Computed values

Crystal; Space group; Functional; Remark; Energy of mixing from CoNi and CoFe in the P-6m2 structure [meV/atom]
NiFe3Co4; P-6m2, No. 187; WC; doubtful: it includes the strain energy of another functional's geometry; -35.97